Crystal  Symmetry  Case  lab value  Theory  Remark  Result
Ni2AgSb  #123  -  -  DFT-PBEsol  -  elastic constant C13 145.2 GPa; elastic constant C33 165.4 GPa; elastic constant C44 68.22 GPa; Poisson's ratio (Hill average) 0.392; longitudinal speed of sound in a polycrystal 4.456 km/s; transverse speed of sound in a polycrystal 1.882 km/s
SnSe  #187  -  SnSe (Pnma): transverse speed of sound 1250 m/s (ultrasonic pulse echo); SnSe (α, Pnma): Poisson's ratio 0.22, longitudinal speed of sound 2717 m/s  DFT-r2SCAN  -  elastic constant C13 36.99 GPa; elastic constant C33 129.8 GPa; elastic constant C44 16.50 GPa; Poisson's ratio (Hill average) 0.388; longitudinal speed of sound in a polycrystal 3.175 km/s; transverse speed of sound in a polycrystal 1.360 km/s
Cs2InH5  P4/mmm  -  -  vdW-DF3-opt1  -  elastic constant C13 11.35 GPa; elastic constant C33 50.34 GPa; elastic constant C44 17.53 GPa; Poisson's ratio (Hill average) 0.212; longitudinal speed of sound in a polycrystal 3.011 km/s; transverse speed of sound in a polycrystal 1.821 km/s
Rb5AgAs2  #166  -  -  WC  -  elastic constant C13 6.09 GPa; elastic constant C33 42.13 GPa; elastic constant C44 4.08 GPa; Poisson's ratio (Hill average) 0.321; longitudinal speed of sound in a polycrystal 2.666 km/s; transverse speed of sound in a polycrystal 1.369 km/s
Hf2PtNiGe2  R3m  on the lattice of Ti2PtNiGe2  -  DFT-PBEsol  -  elastic constant C13 174.8 GPa; elastic constant C33 378.9 GPa; elastic constant C44 91.38 GPa; Poisson's ratio (Hill average) 0.333; longitudinal speed of sound in a polycrystal 5.255 km/s; transverse speed of sound in a polycrystal 2.628 km/s
MnCo2Ga3  #123  -  -  DFT-PBEsol  -  elastic constant C13 153.6 GPa; elastic constant C33 190.6 GPa; elastic constant C44 120.1 GPa; largest spin moment on one atom 2.348 μB; Poisson's ratio (Hill average) 0.305; longitudinal speed of sound in a polycrystal 5.616 km/s
MnPd5Sb  #123  -  -  DFT (LDA)  -  elastic constant C13 158.7 GPa; elastic constant C33 234.8 GPa; elastic constant C44 92.48 GPa; largest spin moment on one atom 3.843 μB; magnetocrystalline anisotropy (positive for an easy axis) -0.002 meV/atom; magnetocrystalline anisotropy per volume (positive for an easy axis) -0.016 MJ/m³
LuAgOSe  P4/nmm  -  -  DFT-r2SCAN  -  elastic constant C13 51.82 GPa; elastic constant C33 118.5 GPa; elastic constant C44 28.67 GPa; Poisson's ratio (Hill average) 0.303; longitudinal speed of sound in a polycrystal 4.053 km/s; transverse speed of sound in a polycrystal 2.155 km/s
SrSnHf2O6  R3  -  -  DFT-PBEsol  -  elastic constant C13 55.81 GPa; elastic constant C33 64.63 GPa; elastic constant C44 34.51 GPa; Poisson's ratio (Hill average) 0.307; longitudinal speed of sound in a polycrystal 4.232 km/s; transverse speed of sound in a polycrystal 2.233 km/s
Mo3Se4  #166  -  -  r2SCAN+rVV10  not the ground state  elastic constant C13 37.03 GPa; elastic constant C33 62.31 GPa; elastic constant C44 24.49 GPa; largest spin moment on one atom 2.275 μB; Poisson's ratio (Hill average) 0.295
LiBa2AgP2  P-6m2  -  -  DFT-PBEsol  -  elastic constant C13 29.14 GPa; elastic constant C33 74.59 GPa; elastic constant C44 33.01 GPa; Poisson's ratio (Hill average) 0.225; longitudinal speed of sound in a polycrystal 4.398 km/s; transverse speed of sound in a polycrystal 2.620 km/s
Y2SiSe  R-3m  -  -  DFT-PBEsol  -  elastic constant C13 52.72 GPa; elastic constant C33 120.9 GPa; elastic constant C44 64.88 GPa; Poisson's ratio (Hill average) 0.259; longitudinal speed of sound in a polycrystal 5.091 km/s; transverse speed of sound in a polycrystal 2.902 km/s